An O atom (bonded to 2 In and 2 Ga; 3.83 Å from the defect) at an O vacancy holding two H (charge +2; as one H on metal and a hydroxyl; the missing O was bonded to 3 Ga; nearest metals Ga at 1.9 Å, Ga at 1.9 Å, Ga at 3.1 Å, Ga at 3.8 Å and Ga at 3.9 Å) in amorphous In-Ga mixed oxide with a molar In-to-Ga ratio of 1:5 was studied in r2SCAN (remark: not checked against measurements; a learned potential made the glass; without the cell's charged background, about 0.2 eV higher per unit of positive charge; with the core hole its sign may differ), where its initial-state ΔBE(O 1s) vs. the O mean in the defect-free film equals 0.66 eV and its ΔE_B(O 1s, initial state) with respect to the same site in the defect-free cell equals 0.15 eV.

The band of the C-H stretch of CH bonded to two C (one mode per cell) at the reacting site before the step C5H5* + H* → CpH (earlier: CpH dissociates at a bond to H) on adsorbate-free Ru(0001) (A_cell = 1.0 nm²) was studied in r2SCAN+rVV10 (remark: not checked against measurements), where its IR intensity per cell with the field normal to the surface equals 0.6 km/mol.

Within PBEsol, polar o-HfO2 co-doped on the cation sublattice with Ca (6.25%) and Nb (12.5%) (fully relaxed, one Hf26Nb4Ca2O64 SQS, uniform switching through the tetragonal P4_2/nmc structure) (remark: the same calculation in r2SCAN+rVV10 missed its lab check; the tetragonal structure is distorted; real films switch at far lower fields) is found to have an intrinsic coercive field from the maximum slope of the switching path, forward of 14.7 MV/cm and a backward intrinsic coercive field (maximum-slope estimate from the switching path) of 11.6 MV/cm.

Within G0W0@ωB97X-D3(BJ)//ωB97X-D3(BJ), gaseous SiH2(OH2) (name: aquadihydridosilicon) (remark: not checked against measurements) is found to have an electron binding energy of occupied level 6, numbered downward from the highest with degenerate levels taken together of 21.1 eV and an electron binding energy of occupied level 7, numbered downward from the highest with degenerate levels taken together of 34.7 eV.